At the r2SCAN ΔSCF on r2SCAN+rVV10 geometries level, a surface Hf atom (bonded to 6 O, and to F of the adsorbate; 1.9 Å below the adsorbate-free surface's top heavy atom) beside intact adsorbed HF on monoclinic HfO2(-111) hydroxylated to 2.3 bridged and 2.3 terminal OH groups/nm² (adsorption density 0.76 nm⁻²) (remark: its lab check passed, but had no case like this; at best metastable, as a reacted form is lower; less sure for a transition metal in a compound) shows a Hf 4f7/2 CLS relative to the substrate component of 0.30 eV, an initial-state contribution to the Hf 4f7/2 core-level shift relative to the substrate peak of 0.19 eV and a core-hole screening contribution to the Hf 4f7/2 BE shift relative to the substrate signal of 0.11 eV.